gas-phase dissociation Ru(CO)3(thf) → Ru(CO)2(thf) + CO, thf: tetrahydrofuran by B2GP-PLYP-D3(BJ)//ωB97X-D3(BJ) (remark: not checked against measurements) -> bond dissociation energy at 0 K 1.65 eV
gas-phase dissociation Nb(NtBu)Br2 → Nb(NtBu)Br + Br by r2SCAN-D4//ωB97X-D3(BJ) (remark: not checked against measurements) -> bond dissociation energy at 0 K 4.37 eV
splitting of a free SiCl₄ molecule into neutral SiCl₃ and Cl fragments by ωB97M-V//ωB97X-D3(BJ) (remark: not checked against measurements) -> bond dissociation energy at 0 K 4.74 eV
splitting of a free MoOF₃ molecule into neutral MoOF₂ and F fragments by ωB97M-V//ωB97X-D3(BJ) (remark: not checked against measurements) -> bond dissociation energy at 0 K 4.61 eV
the gas-phase dissociation SiCl2(NHtBu) → SiCl2 + NHtBu by PBE0-D3(BJ)//ωB97X-D3(BJ) (remark: not checked against measurements) -> bond dissociation energy at 0 K 2.63 eV
gas-phase dissociation BCl2(Me-amd) → BCl(Me-amd) + Cl, Me-amd: N,N'-dimethylacetamidinato by PBE0-D3(BJ)//ωB97X-D3(BJ) (remark: not checked against measurements) -> bond dissociation energy at 0 K 4.39 eV
gas-phase dissociation Y(tBu)Cl2 → Y(tBu)Cl + Cl by r2SCAN-D4//ωB97X-D3(BJ) (remark: not checked against measurements) -> bond dissociation energy at 0 K 5.36 eV
splitting of a free CCl₂I₂ molecule into neutral CCl₂I and I fragments by B2GP-PLYP-D3(BJ)//ωB97X-D3(BJ) (remark: not checked against measurements) -> bond dissociation energy at 0 K 1.63 eV
gas-phase dissociation AlCl2(dmp) → AlCl2 + dmp, dmp: 3-dimethylaminopropyl by ωB97M-V//ωB97X-D3(BJ) (remark: not checked against measurements) -> bond dissociation energy at 0 K 4.86 eV
gas-phase dissociation MgMe → Mg + CH3 by B2GP-PLYP-D3(BJ)//ωB97X-D3(BJ) (remark: not checked against measurements) -> bond dissociation energy at 0 K 1.03 eV
loss of CF₃ from C₃F₆ to give C₂F₃ in the gas phase, parent molecule: hexafluoropropene by B2GP-PLYP-D3(BJ)//ωB97X-D3(BJ) (remark: not checked against measurements) -> bond dissociation energy at 0 K 4.63 eV
gas-phase dissociation GeMe3 → GeMe2 + CH3 by PBE0-D3(BJ)//ωB97X-D3(BJ) (remark: not checked against measurements; a structure keeps a stray imaginary mode) -> bond dissociation energy at 0 K 2.12 eV
gas-phase dissociation SiHMe2Cl → SiHMe2 + Cl by PBE0-D3(BJ)//ωB97X-D3(BJ) (remark: not checked against measurements) -> bond dissociation energy at 0 K 4.84 eV
the gas-phase dissociation InHMe2 → InHMe + CH3 by ωB97M-V//ωB97X-D3(BJ) (remark: not checked against measurements) -> bond dissociation energy at 0 K 2.75 eV
the gas-phase dissociation Zr(SiH3)4 → Zr(SiH3)3 + SiH3 by r2SCAN-D4//ωB97X-D3(BJ) (remark: not checked against measurements) -> bond dissociation energy at 0 K 2.20 eV
gas-phase dissociation LaMe2(OH) → LaMe(OH) + CH3 by PBE0-D3(BJ)//ωB97X-D3(BJ) (remark: not checked against measurements) -> bond dissociation energy at 0 K 2.52 eV
gas-phase dissociation Zr(NCO)(OMe)3 → Zr(NCO)(OMe)2 + OCH3 by B2GP-PLYP-D3(BJ)//ωB97X-D3(BJ) (remark: not checked against measurements) -> bond dissociation energy at 0 K 5.00 eV
the gas-phase dissociation GeOCl → GeO + Cl by r2SCAN-D4//ωB97X-D3(BJ) (remark: not checked against measurements) -> bond dissociation energy at 0 K 1.70 eV
the gas-phase dissociation Zn(NCO) → Zn + NCO by CCSD(T)//ωB97X-D3(BJ) (remark: not checked against measurements) -> bond dissociation energy at 0 K 2.02 eV
gas-phase dissociation SnH(NMe2) → SnH + NMe2 by ωB97M-V//ωB97X-D3(BJ) (remark: not checked against measurements) -> bond dissociation energy at 0 K 2.64 eV
the gas-phase dissociation CuCp(OH) → CuCp + OH by B2GP-PLYP-D3(BJ)//ωB97X-D3(BJ) (remark: not checked against measurements; the double hybrid and the other functionals disagree) -> bond dissociation energy at 0 K 2.16 eV
splitting of a free SnF₂Br₂ molecule into neutral SnF₂Br and Br fragments by ωB97M-V//ωB97X-D3(BJ) (remark: not checked against measurements) -> bond dissociation energy at 0 K 2.94 eV
gas-phase dissociation GeH2(tBu) → GeH(tBu) + H by PBE0-D3(BJ)//ωB97X-D3(BJ) (remark: not checked against measurements) -> bond dissociation energy at 0 K 2.43 eV
gas-phase dissociation NHSiMe3 → SiMe3 + NH, parent molecule: trimethylsilylaminyl radical by PBE0-D3(BJ)//ωB97X-D3(BJ) (remark: not checked against measurements) -> bond dissociation energy at 0 K 3.82 eV
loss of CF₃ from Ta(CF₃)F₄ to give TaF₄ in the gas phase by PBE0-D3(BJ)//ωB97X-D3(BJ) (remark: not checked against measurements) -> bond dissociation energy at 0 K 2.55 eV
gas-phase dissociation WF5(NHtBu) → WF4(NHtBu) + F by B2GP-PLYP-D3(BJ)//ωB97X-D3(BJ) (remark: not checked against measurements) -> bond dissociation energy at 0 K 4.42 eV
the gas-phase dissociation RuF3(NH2) → RuF3 + NH2 by B2GP-PLYP-D3(BJ)//ωB97X-D3(BJ) (remark: not checked against measurements; a ground state's spin is unsure) -> bond dissociation energy at 0 K 2.40 eV
the gas-phase dissociation MoSF2 → MoF2 + S by r2SCAN-D4//ωB97X-D3(BJ) (remark: not checked against measurements) -> bond dissociation energy at 0 K 4.85 eV
the gas-phase dissociation ZnMe(OAc) → Zn(OAc) + CH3 by B2GP-PLYP-D3(BJ)//ωB97X-D3(BJ) (remark: not checked against measurements) -> bond dissociation energy at 0 K 3.07 eV
the gas-phase dissociation Rh(MeCp)(cod) → Rh(MeCp) + cod, cod: 1,5-cyclooctadiene by PBE0-D3(BJ)//ωB97X-D3(BJ) (remark: not checked against measurements) -> bond dissociation energy at 0 K 3.68 eV
gas-phase dissociation SiMe2(NCO) → SiMe2 + NCO by r2SCAN-D4//ωB97X-D3(BJ) (remark: not checked against measurements) -> bond dissociation energy at 0 K 4.30 eV
gas-phase dissociation SnMeBr → SnMe + Br by B2GP-PLYP-D3(BJ)//ωB97X-D3(BJ) (remark: not checked against measurements) -> bond dissociation energy at 0 K 3.47 eV